Calculated properties

Calculations on orthorhombic Cs2Ni4Se3S (space group Amm2, no. 38) with r2SCAN yield a bulk modulus of 41 GPa. Calculations on cubic Sr6SnSiO2 (space group Fm-3m, no. 225) with optPBE-vdW yield a bulk modulus of 48 GPa. Calculations on Ca4YScS6 (space group C2/m) with MACE-MPA-0 (machine-learned potential) yield a bulk modulus of 64 GPa. With PET-OMat-S (machine-learned potential), we obtain for PtAgCu2 (space group P2/m) a bulk modulus of 150 GPa. With PBEsol, we obtain for tetragonal ordered Sc0.875Ga0.125N (space group I4/mmm, no. 139) a bulk modulus of 211 GPa. With PET-OMat-S (machine-learned potential), we obtain for Cs2SrFeO6 (space group Fm-3m) (remark: not the ground state) a bulk modulus of 59 GPa. With PET-OMAD-S (machine-learned potential), we obtain for orthorhombic Al6PAs5 (space group C222, no. 21) a bulk modulus of 70 GPa. With PBEsol, we obtain for orthorhombic ordered Ta0.75Nb0.25W (space group Pmm2, no. 25) a bulk modulus of 253 GPa. Calculations on tetragonal Pt2AuAl (space group P4/mmm, no. 123) with PBEsol yield a bulk modulus of 224 GPa. With PET-MAD-S 1.6 (machine-learned potential), we obtain for Sr2PdCuN (space group P4/mmm) a bulk modulus of 68 GPa. Calculations on trigonal LuZrSbO6 (space group P312, no. 149) with SevenNet-0 (machine-learned potential) yield a bulk modulus of 142 GPa. Calculations on tetragonal LaCoGa5 (space group P4/mmm, no. 123) with PBEsol yield a bulk modulus of 89 GPa.